{"compound": "gaseous Mo(PMe3)2", "system": "name: bis(trimethylphosphine)molybdenum", "method": "ωB97X-D3(BJ)", "Mo-P distance (center to ligand) [Å]": 2.501, "P-Mo-P angle [degrees]": 180}